Calculated properties

Q: What does HSE06 at r²SCAN's lattice give for the Ga(Zr)–Si(Zr) complex in monoclinic ZrO2 (charge -1, C1 symmetry)?
A: The average Si–O bond length over 4 bonds to the defect Si is 1.654 Å.

Task: estimate the DFT-r2SCAN result for the Sc(Hf)–Si(Hf) complex in HfZrO4 in Pc, No. 7 (polar orthorhombic phase, Hf and Zr in alternate (001) planes, charge -1, C1 symmetry) (remark: the structure may be metastable in r2SCAN).
Answer: average Si–O bond length over 4 bonds to the defect Si 1.672 Å and total magnetic moment (spin contribution) 0 μB